Computed values

DFT-PBE predicts that a neutral vacancy on the Ni sublattice (VNi) (next to 2 Co, 8 Fe and 2 Ni) in Fe4CoNi3 [Cmmm, No. 65] (32-atom simulation cell) has an average outward displacement of the defect's nearest neighbors of -0.018 Å and a greatest distance moved by any host atom of 0.040 Å.
DFT (r2SCAN) gives ZrHf2C2N [C2, No. 5] a V/N of 12.4 A^3/atom.
hybrid DFT (HSE06) predicts that an atomically thin sheet of copper monochloride (CuCl) [P4_2/ncm, No. 138] (1 layer thick) has an ionization potential of 6.84 eV.
PBE+D3(BJ) gives an atomically thin sheet of 2H-niobium(IV) sulfide (1 layer thick) a ⟨dNN⟩ of 2.471 Å, a vertical distance between the top and bottom atoms of 3.132 Å and a unit-cell parameter a of 3.311 Å.
As measured, Ta2N (hexagonal, P63/mmc) has a band gap of 0 eV (metallic, no gap). optB86b-vdW predicts that tantalum heminitride (Ta2N) [I4_1/amd, No. 141] has a theoretical band gap of 0.00 eV.
PBE+D3(BJ) gives a sheet of TaSnSe4 [P2/m] (2 layers) a cleaving energy of 0.46 J/m^2.
DFT-PBEsol predicts that the (100) surface of LaCo2Ge2 [I4/mmm] (4.0 Å film) has a surface energy per unit area of 1.55 J/m^2.
WC gives MnVO4 [Pmn21] a density of states within about 0.4 eV of the Fermi energy of 0.331 states/eV per atom, a spin polarisation in the vicinity of the Fermi level of 79.17 % and a largest local spin magnetic moment μ_spin of 2.797 Bohr magnetons.